- cesium mercury fluoride (Cs2HgF4) in I4/mmm: r2SCAN+rVV10 net magnetic moment 0.00 μB per atom
- cesium protactinium oxide (CsPaO3) in Fd-3m: HSE calculated band gap 4.23 eV
- Br|Ge2Si4|H at +1% strain with 25×10¹² electrons per cm²: VASP (PBE, rigid bands) Stark shift of the gap 196 meV, capacitance-equivalent thickness 1.55 nm
- Si: silicon with 1 B and 1 Si added, structure 129b9d: our DFT code (PBEsol) energy from the start -0.39 eV
- silicon–germanium containing 20% germanium and 10^18.8 boron atoms/cm³, grown at 720 °C in a hydrogen ambient of 10^0 bar: VASP (PBEsol with hybrid band edges) log10 of the holes per cm³ 18.80, log10 of the compensating charge per cm³ 13.1, log10 of the solubility per cm³ 18.83, supersaturation -0.0106 eV
- Ca1 Cl1 F6 P1 in P-1: r²SCAN density 2.74 g/cm³, energy above competing phases -4 meV/atom, cohesive energy 4.38 eV/atom
- strontium zinc hydride (SrZnH4) in I41/a: r²SCAN calculated band gap 2.98 eV
- sodium lutetium chloride (Na3LuCl6) in P21/c: r2SCAN+rVV10 net magnetic moment 0.00 μB per atom
- Sr-Pd compound SrPd3 in Pm-3m, (211) surface plane: r²SCAN work function 3.23 eV
- Ca-Ga compound CaGa in Cmcm: r2SCAN+rVV10 formation energy -0.54 eV per atom
- lead tin sulfide (PbSn2S6) in P-31m: r2SCAN+rVV10 volume 23.6 Å³ per atom
- Pd-Ag-Au compound PdAgAu in Imm2, (015) surface plane: r²SCAN surface energy 1.21 J/m²
- nickel tin silicide (Ni6Sn2Si) in P-62m, C_{i} defect: r²SCAN binding energy of one added C atom -2.32 eV, volume that one added C atom takes up 7.3 Å³, change of the cell's net moment with one C atom added 0.00 μB
- Li2CuI3 in Imm2: r2SCAN+rVV10 net magnetic moment 0.00 μB per atom
- 2H-AgCoO2: r2SCAN+rVV10 volume 10.8 Å³ per atom
- layer of Ga18In18N36 5 nm thick containing strontium impurities: HSE06 multiphonon and radiative capture in SRH statistics log10 of the SRH lifetime -8.83 s
- Si1 Te1 Zr1 in P4/nmm: r2SCAN+D4 formation energy -0.91 eV per atom
- Cl16 F16 K7 Li1 Sc8 in Fmm2: HSE net magnetic moment 0.00 μB per atom
- actinium zinc phosphide (AcZn3P3) in Pnma: HSE calculated least direct gap 0.82 eV
- K2 O6 Sb1 Ta1 in Fm-3m: r²SCAN binding energy of a hydrogen-like donor 17.06 meV, orbital radius of a hydrogen-like donor 21.9 Å, static permittivity that screens a point charge 19.2
- Ba-La-Ru compound BaLa3Ru2 in P6/mmm: r²SCAN density 6.89 g/cm³, cohesive energy 4.53 eV/atom, states at Fermi level 0.743 per eV per atom
- Mg-Pt-In compound MgPtIn in P-62m: r²SCAN formation energy -0.66 eV per atom
- RaSeS in Fmmm, (111) surface: r2SCAN+rVV10 surface energy 0.61 J/m²
- rhodium titanium telluride (Rh2TiTe4) in C2/m: r²SCAN largest atomic moment 1.11 μB, magnetisation 0.00 T, size of the spin polarisation at Fermi level 0.0 %, lead of parallel spins over the best other order -10 meV per magnetic atom
- strontium tin fluoride (Sr2SnF6) in C2/m: r2SCAN+rVV10 formation energy -3.66 eV per atom
- CsFe2P2 in I4/mmm, no spin: GGA-PBE volume 20.8 Å³ per atom
- Hf1 S1 Se1 in F-43m, (110) surface plane: r2SCAN+rVV10 surface energy 0.87 J/m²
- N1 O1 P1 in P-4: r²SCAN net magnetic moment 0.00 μB per atom
- barium yttrium iron oxide (Ba2YFeO6) in Fm-3m: r2SCAN+U net magnetic moment 0.00 μB per atom
- vanadium chromium boride (VCr3B4) in Cm: r²SCAN largest atomic moment 0.91 μB, magnetisation 0.00 T, size of the spin polarisation at Fermi level 0.0 %, lead of parallel spins over the best other order -8 meV per magnetic atom
- YZn (B2) at Zn richness 0.8: PBE surface energies in the Wulff construction share of {100} facets 11.8 %
- Li-Sr-Bi compound LiSrBi in Pnma: HSE calculated band gap 1.04 eV